| compound | space group | system | theory | remark | vertical emission energy for radiative hole capture at charge state -1 [eV] | Franck-Condon photoionization energy for hole release from charge 0 [eV] |
|---|---|---|---|---|---|---|
| monoclinic HfO$_2$ | P2$_1$/c | Mn$_{Hf}$, net spin 3 μB at charge 0 and 4 μB at charge -1 | HSE | the host also self-traps holes; such energies were too low in their lab check | 0.72 | 3.30 |